formula & system & method & mass density [g/cm^3] & lattice parameter along the unique axis [Å] & lowest optical phonon frequency at Γ [cm^-1] \\
\hline
solid C8H18Ge2 (SMILES [CH3][Ge]([CH3])([CH3])[C]#[C][Ge]([CH3])([CH3])[CH3]) & molecular crystal, space group P21/c, 2 formula units per primitive cell, hypothetical packing copied from the Si analogue & rev-vdW-DF2 & 1.458 & 10.354 & 35 \\